Simulation summary

weberite-type TaLa3O7 / r2SCAN / electron density of states mass: 4.0 m_e / effective density of conduction states at 300 K: 2e+20 per cm³ / distance to the next conduction band: 0.03 eV / hole mass: 2.2 m_e / hole density of states mass: 3.7 m_e / effective density of valence states at 300 K: 1.8e+20 per cm³
SrCu2GeP (I4mm) / r2SCAN / volume: 17.4 Å³/atom
MnRu2 (C2/m) / r2SCAN / elastic constant (C46): 4.3 GPa
beta-AlAu2 / r2SCAN / states at the Fermi level per eV per atom of its element (Au 5d): 0.060 / states at the Fermi level per eV per atom of its element (Al 3p): 0.27
In2Mg (Cmcm) / r2SCAN / width of hyperbolic range: 0.00 eV / mean interband ε2 from 800 to 2500 nm: 87
W3Ba2O10 (C2/m) / r2SCAN+U / distance to the next valence band of its spin: 0.70 eV
Mn2Pd9Ga (P4/mmm) / r2SCAN / mean Bader charge (Mn): 0.97 e / mean Bader charge (Pd): -0.29 e / mean Bader charge (Ga): 0.69 e
VF5 (Pnma) / r2SCAN+rVV10 / electron mass (along a): 2.4 m_e / electron mass (along c): 5.2 m_e
Fe2Mo4C (Fd-3m) / r2SCAN + SOC / spin magnetisation: 0.53 T
Pt3Al (P4/mbm) / r2SCAN / states at the Fermi level: 0.51 per eV per atom
MgZn3S4 (Pm) / r2SCAN / mean Bader basin volume (Mg): 6.2 Å³ / mean Bader basin volume (Zn): 13.3 Å³ / mean Bader basin volume (S): 29.2 Å³
RuFeCaSi2 (I-4m2) / r2SCAN / wavelength (dip in reflectance): 420 nm / reflectance (dip in reflectance): 43 %